Relaxed structures from a DFT study of a Ga vacancy near the interface of HfO2 on GaN(0001)

They can include metastable forms and reference structures, such as a clean host or a free molecule. Learned potentials proposed many of the starting structures, and made any amorphous part.

A periodic cell (Ga149H8Hf72N150O146, charge +4, net moment 1 μB), relaxed in HSE06:
525
Lattice="11.037 11.47 0 -11.92 11.47 0 0.3635 -0.1144 23.3649" pbc="T T T"
N -2.533 2.616 0.089
N 2.573 3.986 0.135
N -6.599 6.403 0.123
N 4.896 6.392 0.143
N 1.802 7.023 0.117
N -1.245 7.882 0.084
N -10.486 10.265 0.112
N 0.947 10.278 0.1
N -5.211 11.905 0.087
N 6.282 11.919 0.077
N -2.974 14.094 0.115
N -6.156 14.883 0.122
N 5.328 14.87 0.087
N 2.116 15.471 0.11
N 1.385 18.51 0.128
N -1.675 19.348 0.103
N 0.569 1.604 0.198
N -0.517 4.73 0.15
N -4.494 8.649 0.201
N 6.982 8.628 0.207
N -7.322 9.358 0.217
N 0.113 13.08 0.212
N -0.953 16.205 0.162
N -3.481 5.651 0.268
N -2.173 10.943 0.325
N 9.325 10.934 0.327
N -3.936 17.135 0.32
N -8.255 12.464 0.376
N 3.21 12.504 0.362
N 4.101 9.395 0.58
Ga 4.365 4.585 0.747
Ga 0.528 8.442 0.662
Ga -2.677 9.088 0.701
Ga 2.691 10.701 0.732
Ga 3.92 16.064 0.712
Ga 0.114 19.911 0.691
Ga -3.093 20.552 0.706
Ga -0.748 2.921 0.814
Ga -3.938 3.807 0.771
Ga 1.241 5.258 0.773
Ga -1.657 6.121 0.81
Ga 3.504 7.538 0.825
Ga -5.65 10.088 0.84
Ga 5.907 10.128 0.767
Ga -8.683 10.611 0.763
Ga -3.451 12.336 0.789
Ga 8.056 12.339 0.777
Ga -1.197 14.402 0.839
Ga -4.379 15.274 0.797
Ga 0.81 16.755 0.788
Ga -2.094 17.586 0.829
Ga -4.859 6.875 0.937
Ga -6.533 13.118 0.872
Ga 4.944 13.127 0.854
Ga -9.676 13.681 0.905
Ga 1.78 13.718 0.901
Ga 3.099 19.092 0.884
Ga 6.603 6.865 0.999
Ga -11.812 11.398 0.982
Ga -0.378 11.413 0.982
N 1.343 5.32 2.747
N 0.487 8.418 2.678
N -2.613 9.152 2.714
Ga 4.069 9.438 2.699
N 3.996 16.059 2.719
N 0.073 19.876 2.701
N -3.032 20.614 2.719
N -0.804 3.013 2.789
N -3.909 3.829 2.751
N 4.44 4.639 2.799
N -1.71 6.114 2.774
N -4.821 6.87 2.843
N -7.907 7.635 2.814
N 3.533 7.613 2.826
N -5.662 9.996 2.795
N 5.882 10.005 2.791
N -8.752 10.685 2.76
N 2.682 10.726 2.787
N 8.031 12.248 2.751
N -3.466 12.252 2.756
N -6.547 13.044 2.813
N 4.934 13.024 2.799
N -9.651 13.748 2.845
N 1.817 13.753 2.844
N -1.251 14.489 2.808
N -4.355 15.304 2.777
N 0.907 16.807 2.759
N -2.154 17.585 2.791
N 6.626 6.878 2.921
N -0.397 11.431 2.888
N -0.815 22.897 2.882
Ga 1.749 7.116 3.325
Ga -2.578 2.558 3.39
Ga 2.684 4.077 3.402
Ga -0.409 4.811 3.391
Ga -3.47 5.605 3.417
Ga -1.282 7.909 3.357
Ga -4.364 8.68 3.398
Ga 7.152 8.683 3.395
Ga -7.428 9.431 3.396
Ga -10.493 10.15 3.417
Ga 0.949 10.151 3.39
Ga -2.196 10.924 3.396
Ga 9.317 10.927 3.394
Ga -5.222 11.761 3.423
Ga 6.276 11.776 3.397
Ga -8.312 12.462 3.404
Ga 3.164 12.489 3.384
Ga -3.026 14.018 3.412
Ga -6.131 14.833 3.406
Ga 5.351 14.829 3.38
Ga 2.249 15.559 3.391
Ga -0.836 16.286 3.408
Ga -3.901 17.066 3.432
Ga 4.441 17.822 3.418
Ga 1.356 18.589 3.391
Ga -1.681 19.373 3.367
Ga 0.504 1.76 3.454
Ga 4.838 6.409 3.487
Ga 0.052 13.233 3.455
N 1.541 7.043 5.266
N -1.291 7.898 5.346
N 5.362 14.781 5.344
N -1.679 19.35 5.347
N 0.5 1.772 5.399
N -2.582 2.546 5.362
N 2.71 4.082 5.378
N -0.405 4.816 5.37
N -3.473 5.602 5.374
N 7.176 8.645 5.367
N -4.363 8.659 5.36
N -7.434 9.412 5.357
N 0.918 10.158 5.364
N -2.181 10.932 5.359
N 9.33 10.937 5.36
N -5.229 11.729 5.368
N 6.263 11.729 5.357
N -8.316 12.472 5.36
N 3.174 12.478 5.351
N 0.058 13.233 5.406
N -3.025 14.006 5.381
N -6.127 14.834 5.371
N 2.27 15.554 5.357
N -0.82 16.289 5.376
N -3.903 17.066 5.389
N 4.47 17.83 5.368
N 1.38 18.587 5.358
N 0.516 21.635 5.375
N 4.818 6.517 5.596
Ga 2.276 2.26 5.984
Ga -0.821 3.039 6.023
Ga -3.908 3.821 5.99
Ga 1.352 5.278 6.011
Ga -1.715 6.109 5.999
Ga -4.807 6.881 6
Ga 0.433 8.409 6.021
Ga -2.621 9.16 6.014
Ga -5.681 9.933 5.994
Ga -8.751 10.68 5.992
Ga 11.115 11.444 5.991
Ga -0.458 11.468 5.996
Ga -3.479 12.22 6.015
Ga 8.073 12.253 6.01
Ga -6.554 12.994 5.972
Ga 4.941 13.01 5.983
Ga 1.812 13.803 5.982
Ga -1.267 14.523 6.034
Ga -4.341 15.272 6.013
Ga 4.039 16.058 5.988
Ga 0.94 16.819 6.009
Ga -2.108 17.574 6.015
Ga 3.146 19.106 5.994
Ga 0.081 19.857 6.015
Ga -2.931 20.628 6.027
Ga 4.444 4.545 6.062
Ga 6.173 10.024 6.099
Ga 2.45 10.925 6.07
Ga -5.111 18.361 6.072
N 4.221 7.593 6.226
N 4.045 7.58 7.479
N 2.281 2.265 7.927
N -5.676 9.909 7.944
N 5.849 9.922 7.941
N -8.758 10.675 7.938
N 2.719 10.657 7.906
N -0.377 11.444 7.943
N 11.101 11.45 7.942
N -6.53 12.949 7.909
N 4.952 12.961 7.911
N 1.848 13.727 7.92
N 7.148 15.266 7.942
N 4.054 16.037 7.93
N -0.808 3.032 7.996
N 4.496 4.512 7.972
N 1.386 5.305 7.97
N -1.696 6.1 7.97
N -4.8 6.873 7.963
N 6.755 6.86 7.99
N 0.483 8.39 7.966
N -2.595 9.162 7.973
N 8.913 9.156 7.976
N -3.45 12.19 7.966
N 8.035 12.191 7.957
N -1.24 14.512 8.005
N -4.323 15.26 7.958
N 0.953 16.797 7.973
N -2.112 17.567 7.974
N 3.144 19.094 7.956
N 0.057 19.85 7.971
Ga 4.083 9.444 8.502
Ga -8.296 12.458 8.54
Ga 5.372 14.758 8.543
Ga 0.538 1.737 8.599
Ga 2.732 4.01 8.588
Ga -3.486 5.593 8.584
Ga 5.036 6.225 8.598
Ga -4.369 8.659 8.635
Ga -7.434 9.405 8.593
Ga 0.915 10.181 8.597
Ga -2.135 10.929 8.648
Ga 9.374 10.931 8.647
Ga -5.226 11.672 8.589
Ga 6.274 11.729 8.615
Ga 3.199 12.502 8.56
Ga 0.093 13.221 8.599
Ga -3.014 13.961 8.593
Ga 8.45 13.976 8.588
Ga -6.082 14.692 8.561
Ga 2.298 15.522 8.553
Ga -0.799 16.307 8.647
Ga -3.849 17.027 8.613
Ga 4.466 17.826 8.595
Ga 1.39 18.587 8.609
Ga 0.509 21.649 8.564
Ga -0.429 4.804 8.652
Ga 1.507 7.015 8.709
Ga -1.348 7.881 8.657
Ga 7.185 8.644 8.675
Ga -1.695 19.345 8.654
N 4.024 9.371 10.432
N 2.763 4.023 10.502
N -3.496 5.58 10.528
N 4.884 6.344 10.514
N -7.446 9.408 10.545
N 0.941 10.188 10.5
N -5.215 11.661 10.529
N 6.26 11.658 10.531
N -8.272 12.471 10.459
N 3.21 12.457 10.46
N 8.45 13.943 10.547
N -6.096 14.712 10.473
N 5.377 14.712 10.462
N 2.329 15.491 10.482
N -3.928 17.042 10.543
N 0.497 21.662 10.494
N 0.567 1.758 10.562
N -0.373 4.845 10.647
N 1.79 7.099 10.572
N -1.287 7.871 10.598
N -4.36 8.668 10.584
N 7.127 8.664 10.591
N -2.094 10.927 10.602
N 9.383 10.929 10.601
N 0.131 13.224 10.559
N -3.02 13.942 10.555
N -0.806 16.316 10.65
N 4.441 17.815 10.557
N 1.362 18.577 10.585
N -1.725 19.344 10.603
Ga 2.371 2.241 11.143
Ga -0.807 3.008 11.081
Ga 4.529 4.504 11.133
Ga -4.812 6.885 11.147
Ga -8.766 10.708 11.083
Ga 2.718 10.697 11.077
Ga 1.93 13.726 11.135
Ga -1.241 14.49 11.077
Ga -4.361 15.237 11.07
Ga 7.11 15.249 11.059
Ga 4.087 15.992 11.129
Ga 1.037 16.741 11.141
Ga 0.04 19.913 11.119
Ga 1.462 5.235 11.181
Ga 6.689 6.877 11.156
Ga 3.575 7.634 11.167
Ga 0.449 8.46 11.155
Ga 5.773 9.917 11.246
Ga -3.478 12.129 11.176
Ga 8.009 12.13 11.179
Ga -6.52 12.944 11.171
Ga 4.963 12.957 11.181
Ga 3.128 19.118 11.191
Ga -1.782 6.11 11.306
Ga -2.609 9.155 11.345
Ga -5.709 9.931 11.27
Ga 11.147 11.442 11.258
Ga -0.343 11.454 11.264
Ga -2.2 17.583 11.309
Ga 8.9 9.154 11.353
O -0.881 2.791 12.922
H -2.602 9.234 12.897
H 8.856 9.248 12.902
O -8.986 11.037 12.856
O 2.525 10.996 12.85
O -1.322 14.245 12.918
O -4.408 15.136 12.926
O 7.081 15.148 12.92
O -7.125 15.696 12.946
O 4.36 15.678 12.947
O 1.623 16.733 12.948
O 2.494 2.39 13.023
O 2.059 5.276 12.956
O -5.068 6.878 12.983
O 6.391 6.873 12.971
O 3.397 7.846 13.022
O 0.64 8.614 12.994
O -6.555 12.738 12.966
O 4.942 12.719 12.971
O 2.06 13.842 13.015
O 0.195 20.094 12.985
O 0.33 0.091 13.12
O -2.199 6.238 13.072
O -5.84 9.911 13.124
O 5.605 9.884 13.08
O -0.097 11.549 13.119
O -3.613 12.067 13.089
O 7.869 12.082 13.081
O -2.662 17.713 13.067
O 2.951 19.326 13.069
Hf 1.542 7.046 13.925
Hf -3.105 13.923 13.906
Hf 8.376 13.941 13.912
Hf 1.098 18.514 13.891
Hf 0.696 1.937 13.998
Hf 0.255 13.406 13.995
Hf -5.039 5.09 14.091
Hf -5.472 16.556 14.102
Hf -6.336 8.032 14.177
Hf 5.133 8.032 14.175
Hf -8.006 12.293 14.169
Hf 3.477 12.285 14.172
Hf -10.257 10.205 14.322
Hf 1.227 10.206 14.345
Hf 2.91 15.815 14.348
Hf 3.361 4.344 14.364
O 4.71 6.029 14.615
Hf -4.605 11.075 14.626
Hf 6.874 11.106 14.616
O 4.263 17.494 14.61
O -0.025 5.991 14.694
O -0.477 17.456 14.684
Hf -2.038 6.189 15.014
O -4.659 8.998 14.968
O 6.794 9.029 14.959
O -2.958 15.565 15.043
Hf -2.486 17.657 15.006
O -2.504 4.098 15.061
O 1.444 12.269 15.137
O 1.489 3.423 15.202
O 3.084 10.449 15.161
O -8.405 10.452 15.155
O -10.045 12.281 15.155
O 1.041 14.885 15.2
O -1.021 1.847 15.37
O 2.436 5.924 15.437
O -1.463 13.309 15.359
O 3.534 13.995 15.449
O 1.973 17.392 15.429
O 1.449 8.301 15.482
O -6.361 11.851 15.546
O -4.181 13.164 15.501
O 7.284 13.161 15.483
O -7.948 13.999 15.453
O 0.99 19.76 15.468
O -4.036 6.296 15.559
O 5.119 11.842 15.553
O -4.489 17.765 15.551
O -0.149 10.171 15.803
O -5.912 15.556 15.785
O 5.58 15.556 15.779
O -0.609 21.644 15.776
O -2.94 10.725 15.868
O 8.529 10.746 15.862
O -7.195 8.374 16.095
O 4.279 8.366 16.102
O -1.776 7.94 16.23
O -2.235 19.42 16.206
Hf 0.713 4.958 16.339
Hf 0.257 16.429 16.331
Hf 7.834 8.873 16.634
Hf -3.64 8.846 16.651
Hf -1.217 11.647 16.676
Hf 10.277 11.657 16.681
Hf -5.903 13.678 16.705
Hf 5.575 13.687 16.702
Hf -7.297 10.377 16.843
O -1.948 16.736 16.847
Hf -2.089 3.153 16.912
O -1.471 5.276 16.853
Hf 4.184 10.369 16.86
Hf -2.549 14.614 16.89
Hf 2.997 7.115 17.044
Hf -9.39 13.677 17.042
Hf 2.093 13.681 17.044
Hf 2.549 18.596 17.006
O 6.225 10.148 17.148
O -5.252 10.154 17.121
Hf -0.442 20.065 17.13
Hf 0.012 8.588 17.177
O 4.212 17.33 17.311
O 2.453 4.349 17.358
Hf -4.799 5.455 17.406
O 4.66 5.868 17.351
O 1.991 15.815 17.355
Hf -5.23 16.921 17.418
O 0.787 6.607 17.503
O 0.397 12.7 17.532
O 0.264 18.075 17.518
O 0.843 1.22 17.553
O -0.089 3.63 17.637
O -4.38 14.905 17.566
O 7.108 14.913 17.567
O -0.554 15.115 17.642
O -8.381 11.973 17.704
O 3.112 11.979 17.708
O 1.624 20.365 17.846
O -4.578 7.492 17.886
O 6.952 7.489 17.875
O 2.104 8.897 17.884
O -2.115 12.919 18.027
O 9.368 12.917 18.037
O -7.501 14.27 18.109
O 3.986 14.287 18.101
O -0.846 10.203 18.183
O -1.266 21.663 18.18
O -5.812 12.373 18.355
O 5.686 12.389 18.357
O -3.284 9.554 18.657
O 8.222 9.575 18.651
Hf 3.847 4.689 18.808
O -3.059 5.801 18.811
O -7.067 9.84 18.837
Hf 3.391 16.196 18.79
O -3.511 17.22 18.82
Hf -1.096 5.619 18.865
O 4.432 9.865 18.869
Hf -1.537 17.056 18.859
O -0.975 7.644 19.107
Hf -5.105 10.545 19.144
O 2.629 18.186 19.074
O -1.597 19.089 19.14
Hf 0.05 2.267 19.201
O 3.117 6.727 19.156
Hf 6.397 10.562 19.16
Hf -0.395 13.732 19.186
O -6.041 16.268 19.243
O 5.431 16.305 19.235
O 2.126 2.757 19.344
O 1.69 14.198 19.326
O -1.417 3.717 19.643
Hf -7.601 12.558 19.62
Hf 3.901 12.6 19.612
Hf -3.924 19.057 19.65
Hf -3.604 7.577 19.713
Hf -8.639 8.928 19.706
Hf 2.878 8.952 19.749
O -1.857 15.173 19.661
Hf -1.839 10.458 19.935
Hf 9.665 10.475 19.944
O -0.069 0.564 20.315
O -9.124 10.732 20.339
O -0.541 12.033 20.297
O -5.058 8.9 20.424
O 6.472 8.877 20.399
O 2.322 10.729 20.36
O -3.563 11.603 20.415
O 7.931 11.632 20.419
O -6.207 11.488 20.736
O 5.29 11.519 20.744
O -6.38 13.93 20.716
O 5.107 13.966 20.694
O 1.346 5.124 20.787
O 0.905 16.586 20.755
O 0.889 19.355 20.817
O 1.367 7.916 20.85
O 3.46 16.177 20.945
O 3.907 4.688 20.959
O -2.44 8.715 20.966
O -2.884 20.229 21.019
O -1.417 5.899 21.061
O -7.502 7.943 21.134
Hf -5.75 15.805 21.142
Hf 5.71 15.876 21.142
O -1.862 17.351 21.089
O -4.613 6.454 21.183
O -0.334 9.869 21.246
O -5 17.893 21.161
O -0.742 21.327 21.231
O 0.19 2.852 21.298
Hf -0.63 7.829 21.268
O 4.014 8.015 21.269
O -8.973 12.947 21.338
O 2.509 12.951 21.34
O -0.237 14.304 21.299
O -3.987 14.828 21.294
O 7.486 14.879 21.275
Hf -1.095 19.292 21.299
Hf 2.137 3.339 21.436
Hf 2.651 6.439 21.368
Hf 1.703 14.82 21.414
Hf 2.184 17.913 21.408
Hf -4.825 12.752 21.481
Hf 6.667 12.816 21.464
Hf -10.472 11.411 21.606
Hf 0.964 11.442 21.589
Hf -1.489 3.93 21.668
Hf -1.917 15.379 21.681
Hf 5.886 7.921 21.993
Hf -5.721 8.031 22.062
H -3.224 5.771 22.643
H -1.703 10.836 22.68
H 9.798 10.823 22.682
H -7.949 12.46 22.724
H 3.496 12.516 22.709
H -3.674 17.244 22.692
